When V₃NbN₄ (space group Pmm2) is calculated with GAM, the calculated VBM–CBM gap is 0.00 eV. When SiTe (space group Cmc21) is calculated with HISS, the calculated VBM–CBM gap is 1.22 eV. In the lab, SiTe (amorphous) shows an optical gap of 1.24 eV (mobility edge to mobility edge transition, pump-probe reflectivity). When Mn₅As (space group Cmmm) (on the lattice of Co5As) is calculated with DFT-PBEsol (remark: doubtful; without LO-TO splitting), the ω_max(Γ) is 323 cm⁻¹. We ran r²SCANh on ordered Cs₀.₂₅Rb₀.₂₅K₀.₅O (space group C2) and found that its calculated VBM–CBM gap is 3.46 eV. We ran PET-OMAD-S (machine-learned potential) on zinc-blende ZnS (space group F-43m) (+3% shear strain between [110] and [001]) and found that its κl,avg (300 K) is 39.74 W/m-K and its mean phonon thermal conductivity κph at room temperature, excluding phonon-isotope scattering is 45.73 W/m-K. When unstrained ZnS (F-43m) is measured, the thermal conductivity is 27 W/(m K) (m-ZnS grade). When marcasite-type ruthenium dinitride (at 6 GPa) is calculated with PET-OMAD-S (machine-learned potential), the softest optical mode frequency at q = 0 (negative if unstable) is 174.2 cm⁻¹. We ran DFT-r2SCAN on Al2Tl2OSe3 (space group P3m1) and found that its ΔEf is -0.90 eV per atom. We ran HISS on CaGa₃Al (space group I4mm) and found that its calculated VBM–CBM gap is 0.00 eV. When VNi5 (space group P4/mmm) is calculated with DFT-PBEsol, the electronic density of states near the Fermi level (within about 0.2 eV) is 1.481 states/eV per atom, the degree of spin polarisation around EF is -48.24 %, the VRH shear modulus G is 96.59 GPa, the Hill-averaged Young's modulus is 253.9 GPa, the elastic modulus C11 is 388.8 GPa and the elastic modulus C12 is 104.7 GPa. When V₄N₂PAs (space group P-6m2) is calculated with MACE-MPA-0 (machine-learned potential), the ΔEf is -0.86 eV per atom. When BaAuGe3 (space group I4mm) (on the lattice of BaIrGe3) is calculated with DFT-r2SCAN, the electronic density of states near the Fermi level (within about 0.2 eV) is 0.207 states/eV per atom, the ħω_p (directional average) is 5.140 eV, the free-carrier plasma energy in the ab plane is 6.048 eV, the c-axis Drude plasma frequency is 2.470 eV, the direction-averaged ρλ is 19.35 10⁻¹⁶ Ω m² and the basal-plane ρλ is 14.31 10⁻¹⁶ Ω m². We ran DFT-r2SCAN on FeCoNi (space group I4mm) and found that its softest optical mode frequency at q = 0 (negative if unstable) is 145.3 cm⁻¹. When Ti₂NbMoN₄ (space group P-6m2) is calculated with DFT-r2SCAN, the electronic density of states near the Fermi level (within about 0.2 eV) is 0.611 states/eV per atom. When Fe₂Zn₂OSe₃ (space group C222) is calculated with HISS, the magnetic moment is 0.00 μB/atom. We ran DFT (LDA) on Ga2Te3 (space group I41md) (on the lattice of In2Te3) and found that its calculated VBM–CBM gap is 1.02 eV. Measurements on unstrained Ga2Te3 (sphalerite, F-43m) find a band gap of 1.35 eV (298 K). We ran WC on YZn₂Ge (space group P4/mmm) (+2.4% biaxial strain in the (001) plane) and found that its calculated VBM–CBM gap is 0.00 eV. We ran DFT-HSE06 on LiSeSbS (space group Pm) and found that its ΔEf is -0.69 eV per atom. When NaHgInBr₆ (space group P312) is calculated with PET-OMat-S+D3(BJ) (machine-learned potential), the volume per atom is 30.4 Å³/atom. We ran DFT-r2SCAN on SrAuAs (space group P63/mmc) and found that its mass per unit volume is 8.028 g/cm^3, its average nearest-neighbor distance is 2.846 Å, its a-axis lattice constant is 4.489 Å, its lattice constant c is 8.522 Å and its average distance from the Au site to its 3 nearest neighbors is 2.592 Å. When Ga₂SiTe (space group I-42d) is calculated with DFT (LDA) (remark: doubtful), the electron band mass is 0.15 mₑ. We ran DFT-PBEsol on ordered Ba₀.₁₂₅Sr₀.₈₇₅Sn₂ (space group Pm) and found that its ΔEf is -0.55 eV per atom. We ran DFT-r2SCAN on ordered Sc₃Au₂Al₀.₅In₀.₅ (space group I4/mmm) and found that its volume per atom is 19.9 Å³/atom. When CoPt₄ (space group I4/m) is calculated with DFT-PBEsol, the electronic density of states near the Fermi level (within about 0.4 eV) is 1.323 states/eV per atom, the degree of spin polarisation around EF is -24.94 % and the maximum atom-resolved spin moment is 1.976 μB. We ran DFT-r2SCAN on Mg3PCl3 (space group Pm) and found that its ΔEf is -1.56 eV per atom.